According to LDA, a 2D slab of WMoS$_3$Se (Pmn2$_1$) (3-layer) has a calculated E$_g$ of 0.9 eV.
According to r2SCAN, the (10$\bar{1}$0) surface plane of CoNi$_3$ (R$\bar{3}$m) (4.9-Å-thick slab) has a calculated E$_g$ of 0.0 eV.
According to HISS, MgCdZnSe3 (P63mc) has a calculated E$_g$ of 2.5 eV.
According to HISS, the (100) surface plane of Rh$_5$Ge$_2$Si (Pbam) (10.7-Å-thick slab) has a calculated E$_g$ of 0.0 eV.
According to HSE06, Ru2Si (C2/m) has a calculated E$_g$ of 0.0 eV.
According to mTASK, Na$_2$Li$_2$IrO$_4$ (C2/m) has a calculated E$_g$ of 0.0 eV.
At the sX-LDA level, ScAsS$_4$ (P$\bar{1}$) shows a calculated E$_g$ of 1.9 eV.
At the HSE06 level, SnBiSe3 (P21/m) shows a calculated E$_g$ of 0.0 eV.
At the BEEF-vdW level, the (110) surface plane of RuRh$_4$Al$_5$ (P4/mmm) (8.4-Å-thick slab) shows a calculated E$_g$ of 0.0 eV.
According to HSE06, Cu$_2$NiGeO$_5$ (C2/m) has a calculated E$_g$ of 2.8 eV.
According to optB88-vdW, Ca2In2Bi3 (C2/m) has a calculated E$_g$ of 0.0 eV.
At the HSE06 level, the (110) surface plane of IrNiCuAl (F$\bar{4}$3m) (6.2-Å-thick slab) shows a calculated E$_g$ of 0.0 eV.
At the HSEsol level, the (110) surface plane of V$_3$AsN (Cmcm) (11.7-Å-thick slab) shows a calculated E$_g$ of 0.0 eV. Experiment gives bulk V3AsN (filled Re3B type, Cmcm) a band gap of 0 eV (a metal, no gap).
According to HSE06, lonsdaleite (C) (P63/mmc) has a calculated E$_g$ of 4.4 eV. As measured, C (phase not stated) has a band gap of 5.5 eV (293 K, insulating carbon).
According to HSE06, K$_4$NaAt$_5$ (R$\bar{3}$m) has a calculated E$_g$ of 3.7 eV.
At the HSE06 level, the (110) surface plane of ZrNiGe half-Heusler (6.2-Å-thick slab) shows a calculated E$_g$ of 0.0 eV.
At the r2SCAN+SOC level, La2Pd4Zn3Hg (C222) shows a calculated E$_g$ of 0.0 eV.
According to r2SCAN, the (110) surface plane of Hf$_2$FePtSb$_2$ (I$\bar{4}$2d) (10.9-Å-thick slab) (remark: doubtful: so small a gap may close between the k-points) has a calculated E$_g$ of 0.1 eV.
At the HSE06 level, the (010) surface of Mg2RhNiSb2 (Ibam) (12.4 Å film) shows a calculated E$_g$ of 0.0 eV.
At the SCAN+rVV10 level, the (10$\bar{1}$1) surface plane of Sr$_3$Bi$_2$ (R$\bar{3}$c) (10.4-Å-thick slab) shows a calculated E$_g$ of 0.7 eV.
At the HISS level, the (100) surface plane of Pb$_3$Sn$_2$SeTe$_4$ (I4/mmm) (6.7-Å-thick slab) shows a calculated E$_g$ of 0.0 eV.
At the HSE06 level, Sr$_8$SiGe$_3$O$_{16}$ (P1) shows a calculated E$_g$ of 5.6 eV.
According to HSE06, LiGaSi$_2$O$_6$ clinopyroxene (C2/c) has a calculated E$_g$ of 6.5 eV.
According to HSE06, the (100) surface plane of MnPdNiGa (I$\bar{4}$m2) (3.8-Å-thick slab) has a calculated E$_g$ of 0.0 eV.
According to HSE06, Sc$_4$Co$_5$RhSn$_4$ (Pm) has a calculated E$_g$ of 0.0 eV.
At the HSE06 level, a (001) film of Ba2Sr2Zn (about 13 Å thick (on the ordered crystal's own axes)) shows a calculated E$_g$ of 0.0 eV.
At the HSE12 level, the (010) surface plane of CrIr$_5$ (Cmmm) (5.7-Å-thick slab) shows a calculated E$_g$ of 0.0 eV.
At the HSE06 level, MgPb3S3Se (Cm) shows a calculated E$_g$ of 1.2 eV.
At the HSE06 level, the (110) surface of Ti4CO (I41md) (9.9 Å film) shows a calculated E$_g$ of 0.0 eV.
According to HSE06, SrPtO$_3$ (Cmcm) has a calculated E$_g$ of 2.8 eV.
According to PBEsol, Ta$_5$Ti$_6$NbAl$_{12}$ (I4/mmm) has a calculated E$_g$ of 0.0 eV.
According to HSE06, YScCS (R3m) has a calculated E$_g$ of 0.4 eV.